Simulation summary

orthorhombic RhPd3 [Pmmm]
functional: PET-OMat-S (machine-learned potential)
energy relative to the Pmmn phase: -41.87 meV atom⁻¹

hexagonal LiTlO [P63mc]
functional: r2SCAN
remark: doubtful: it includes the strain energy of another functional's geometry
energy relative to the Pmmn phase: 99.22 meV atom⁻¹